Computed values

At the r2SCANh level, Hg3Se2Te [Cm, No. 8] shows an average volume per atom of 31.2 Å^3/atom.